At the r²SCAN level, Mg2GeSe4(121) surface in Pnma, no. 62 shows a surface energy per unit area of 0.41 J m⁻².

According to r²SCAN, Fe7Ba7F34(11-1) surface in C2/m, no. 12 has a surface energy per unit area of 0.55 J m⁻².

According to r²SCAN, FeBe26Se27(110) surface in F-43m, no. 216 has a surface energy per unit area of 0.54 J m⁻².

At the r²SCAN level, CuY2O4(311) surface in Cmce, no. 64 shows a surface energy per unit area of 1.10 J m⁻².